## BaCuBiAs in P4/nmm, (100) surface, 6.5 Å film
LDA results
remark: doubtful
density of electronic states g(E) within roughly 0.2 eV on either side of the Fermi level: 0.841 states/eV per atom